Calculated properties

| compound | case | functional | remark | result |
|---|---|---|---|---|
| a-InGaZnO$_{4}$ model prepared by cooling at 3 K/ps | 13 non-hydroxyl O atoms (those within 4 Å of the defect) at interstitial H (charge -1; as a hydroxyl; nearest metals Ga at 2.4 Å, In at 2.5 Å, Zn at 2.6 Å, In at 2.6 Å and Ga at 3.5 Å) | r2SCAN meta-GGA | not checked against measurements; a learned potential made the glass; metals trap two of the electrons, and in HSE06 such forms are almost never as stable as charge +1; includes a lasting rearrangement of the glass; without the cell's charged background, about 0.2 eV higher per unit of positive charge | mean O 1s ΔBE (initial state, same atoms, defective minus defect-free) 0.28 eV |
| amorphous SiO$_{2}$ with an amorphous Y$_{2}$O$_{3}$ overlayer | model's 7 O atoms bonded to three Y in the amorphous Y2O3 in a stack | PBEsol on HSE06 geometries | atoms' shifts narrowly missed their lab check; one small model of the interface | average O 1s binding-energy shift in the initial-state approximation, referenced to the mean of the oxygen atoms inside the amorphous Y$_{2}$O$_{3}$ -0.18 eV; lowest initial-state O 1s BE shift with respect to the average line position inside the a-Y$_{2}$O$_{3}$ -0.50 eV; maximum O 1s binding-energy shift in the initial-state approximation, referenced to the mean in the amorphous Y$_{2}$O$_{3}$ interior 0.02 eV |
| amorphous phase of In-Ga-Zn-O with 3:1:2 cation stoichiometry | 12 O atoms (those within 4 Å of the defect) at an O vacancy (charge 0; the missing O was bonded to 2 In and 1 Ga; nearest metals In at 1.5 Å, In at 1.6 Å, Ga at 2.9 Å, Ga at 3.1 Å and In at 3.4 Å) | r2SCAN meta-GGA | not checked against measurements; a learned potential made the glass; it may ionize in a larger cell; includes a lasting rearrangement of the glass | mean O 1s ΔBE (initial state, same atoms, defective minus defect-free) -0.22 eV |
| amorphous phase of In-Ga-Zn-O with 4:2:3 cation stoichiometry | 13 O atoms (those within 4 Å of the defect) at an O vacancy (charge +2; the missing O was bonded to 2 In, 1 Ga and 1 Zn; nearest metals Zn at 2.0 Å, In at 2.2 Å, Ga at 2.3 Å, In at 2.6 Å and Zn at 3.1 Å) | r2SCAN meta-GGA | not checked against measurements; a learned potential made the glass; without the cell's charged background, about 0.2 eV higher per unit of positive charge | mean O 1s ΔBE (initial state, same atoms, defective minus defect-free) 0.05 eV |
| amorphous phase of In-Ga-Zn-O with 2:2:1 cation stoichiometry | 10 non-hydroxyl O atoms (those within 4 Å of the defect) at interstitial H (charge +1; as a hydroxyl; nearest metals Ga at 2.5 Å, In at 2.7 Å, Ga at 2.8 Å, Zn at 2.8 Å and In at 2.9 Å) | r2SCAN meta-GGA | not checked against measurements; a learned potential made the glass; without the cell's charged background, about 0.2 eV higher per unit of positive charge | mean O 1s ΔBE (initial state, same atoms, defective minus defect-free) 0.15 eV |
| indium gallium oxide (amorphous, 1 In per 1 Ga) | 108 O atoms, non-defective cell, melt-quench realization 4 | r2SCAN meta-GGA | not checked against measurements; a learned potential made the glass | site-averaged O 1s binding energy shift ΔE$_{B}$ neglecting final-state effects for the 4 atoms with a first coordination shell of 3 Ga, relative to the overall O average 0.24 eV; mean O 1s core-level binding-energy shift in the initial-state approximation for the 23 sites coordinated by 2 In and 1 Ga, referenced to the mean of all O sites -0.24 eV; mean O 1s core-level binding-energy shift in the initial-state approximation for the 8 sites coordinated by 2 In and 2 Ga, referenced to the mean of all O sites 0.30 eV; site-averaged O 1s binding energy shift ΔE$_{B}$ neglecting final-state effects for the 6 atoms with a first coordination shell of 3 In, relative to the overall O average -0.34 eV; mean O 1s core-level binding-energy shift in the initial-state approximation for the 14 sites coordinated by 3 In and 1 Ga, referenced to the mean of all O sites 0.15 eV; site-averaged O 1s binding energy shift ΔE$_{B}$ neglecting final-state effects for the 8 atoms with a first coordination shell of 4 In, relative to the overall O average -0.01 eV |
| indium zinc oxide (amorphous, 1 In per 1 Zn) | 12 O atoms (those within 4 Å of the defect) at an O vacancy holding one H (charge +1; as H on metal; the missing O was bonded to 3 In and 1 Zn; nearest metals Zn at 2.0 Å, In at 2.2 Å, In at 2.2 Å, In at 2.7 Å and Zn at 3.3 Å) | r2SCAN meta-GGA | not checked against measurements; a learned potential made the glass; without the cell's charged background, about 0.2 eV higher per unit of positive charge | mean O 1s ΔBE (initial state, same atoms, defective minus defect-free) 0.14 eV |
| amorphous phase of In-Ga-Zn-O with 1:1:2 cation stoichiometry | 90 O atoms, non-defective cell, melt-quench realization 2 | r2SCAN meta-GGA | not checked against measurements; a learned potential made the glass | mean O 1s core-level binding-energy shift in the initial-state approximation for the 12 sites coordinated by 2 In and 2 Zn, referenced to the mean of all O sites -0.08 eV; mean O 1s core-level binding-energy shift in the initial-state approximation for the 3 sites coordinated by 3 In and 1 Zn, referenced to the mean of all O sites 0.12 eV; mean O 1s core-level binding-energy shift in the initial-state approximation for the 5 sites coordinated by 1 In and 2 Ga, referenced to the mean of all O sites 0.24 eV; average initial-state O 1s XPS chemical shift from the overall mean binding energy for the 7 atoms coordinated to 1 In, 1 Ga and 1 Zn -0.33 eV; average initial-state O 1s XPS chemical shift from the overall mean binding energy for the 13 atoms coordinated to 1 In, 1 Ga and 2 Zn 0.03 eV; mean O 1s core-level binding-energy shift in the initial-state approximation for the 7 sites coordinated by 1 In and 3 Zn, referenced to the mean of all O sites -0.01 eV |
| amorphous phase of In-Ga-Zn-O with 2:1:2 cation stoichiometry | 11 O atoms (those within 4 Å of the defect) at an O vacancy holding one H (charge +1; as H on metal; the missing O was bonded to 3 In and 1 Ga; nearest metals Ga at 1.8 Å, In at 2.4 Å, In at 2.5 Å, In at 2.5 Å and Ga at 3.6 Å) | r2SCAN meta-GGA | not checked against measurements; a learned potential made the glass; without the cell's charged background, about 0.2 eV higher per unit of positive charge | mean O 1s ΔBE (initial state, same atoms, defective minus defect-free) 0.19 eV |
| amorphous phase of In-Ga-Zn-O with 1:2:1 cation stoichiometry | 17 O atoms (those within 4 Å of the defect) at an O vacancy holding two H (charge 0; as two H on metals; the missing O was bonded to 3 In; nearest metals In at 2.1 Å, In at 2.1 Å, In at 2.1 Å, Ga at 3.2 Å and Zn at 3.7 Å) | r2SCAN meta-GGA | not checked against measurements; a learned potential made the glass | mean O 1s ΔBE (initial state, same atoms, defective minus defect-free) 0.07 eV |